1. MgIn₆Cl₈ (R3̄, No. 148): r2SCAN+rVV10 heat of formation -1.23 eV/atom